DFT results

| compound | space group | theory | ΔHf [eV atom⁻¹] |
|---|---|---|---|
| TlNa2PO4 | Imm2 | PBEsol | -1.92 |